orthorhombic K2 O2 Zn1 (Ibam) by HSE => theoretical lowest direct bandgap 3.62 eV, calculated density 3.44 g/cc, energy relative to competing phases -16 meV/atom; vs lab value: density 3.36 g/cm³ (single crystal, directly measured, not X-ray)
tetragonal Ga2 S4 Sr1 (I-4) by HSE => theoretical lowest direct bandgap 4.02 eV
orthorhombic As1 Ca1 Li1 (Pnma) by r2SCAN+rVV10 => theoretical lowest direct bandgap 1.50 eV
trigonal Mg3 P2 (P-3m1) by HSE => theoretical lowest direct bandgap 2.61 eV, calculated density 2.31 g/cc, energy relative to competing phases 31 meV/atom; vs lab value: Mg3 P2 (Ia-3): band gap 1.6 eV (approximate value), density 2.05 g/cm³
MgHgSe2 (I-42d) by HSE => theoretical lowest direct bandgap 1.69 eV
orthorhombic F1 Mg2 N1 (Pmma) by HSE => theoretical lowest direct bandgap 2.96 eV
Na2PdCl4 (P4/m) by GGA-PBEsol => theoretical lowest direct bandgap 1.37 eV
CaUO4 (R-3m) by r²SCAN => theoretical lowest direct bandgap 2.76 eV
triclinic F1 Hg1 O2 Se1 (P-1) by HSE => theoretical lowest direct bandgap 4.52 eV
orthorhombic Fe2 Li1 O3 (Immm) by r²SCAN => theoretical lowest direct bandgap 0.95 eV
tetragonal Ag3 Bi1 O3 (I4_1) by HSE => theoretical lowest direct bandgap 2.66 eV
Ge2SbP3 (Pnma) by r²SCAN => theoretical lowest direct bandgap 1.72 eV
orthorhombic Br1 Se1 Y1 (Pmmn) by HSE => theoretical lowest direct bandgap 3.25 eV
BiScMoO6 (Pca21) by HSE => theoretical lowest direct bandgap 3.41 eV, theoretical band gap including spin-orbit coupling 3.31 eV
CuGaSi2As4 (I-42m) by HSE => theoretical lowest direct bandgap 0.77 eV, calculated density 4.80 g/cc, energy relative to competing phases 34 meV/atom
NaIO3 (R3c) by HSE => theoretical lowest direct bandgap 3.96 eV
orthorhombic B2 O6 Rb1 V1 (Pmn2_1) by HSE => theoretical lowest direct bandgap 3.97 eV
Zn4AlPS4 (Imm2) by HSE => theoretical lowest direct bandgap 3.20 eV
tetragonal Cl5 K1 Pb2 (I4/mcm) by r2SCAN+rVV10 => theoretical lowest direct bandgap 4.21 eV; vs lab value: Cl5 K1 Pb2 (monoclinic, P21/c): band gap 4.79 eV
orthorhombic Cs1 Hf2 O6 Sm1 (Pmc2_1) by HSE (remark: 4f levels left out) => theoretical lowest direct bandgap 5.50 eV
Rb4(N3)3I (Im-3) by HSE => theoretical lowest direct bandgap 5.47 eV
orthorhombic Ca1 Cl2 I1 Rb1 (Cmcm) by r2SCAN+rVV10 => theoretical lowest direct bandgap 4.28 eV
Cs2BiCl3F2 (Cmcm) by HSE => theoretical lowest direct bandgap 5.16 eV
Li2SbAsTe4 (R-3m) by HSE => theoretical lowest direct bandgap 1.11 eV
KSrP (P-62m) by HSE => theoretical lowest direct bandgap 1.50 eV
K2LiCoH6 (P-3m1) by HSE => theoretical lowest direct bandgap 4.54 eV
orthorhombic C5 N5 Pb2 Re1 (Imm2) by HSE => theoretical lowest direct bandgap 1.70 eV
monoclinic B3 N3 O4 Si2 (Cm) by r²SCAN => theoretical lowest direct bandgap 4.84 eV
orthorhombic Ga1 O4 Sb1 (Cmmm) by HSE => theoretical lowest direct bandgap 3.05 eV
monoclinic Ag1 P1 S3 (C2/m) by HSE => theoretical lowest direct bandgap 2.64 eV
monoclinic Br1 Cu1 Se2 (P2_1/c) by HSE06+D3 => theoretical lowest direct bandgap 2.00 eV, calculated density 5.37 g/cc, energy relative to competing phases -5 meV/atom
monoclinic Cl3 H2 Li1 (C2/c) by HSE => theoretical lowest direct bandgap 7.19 eV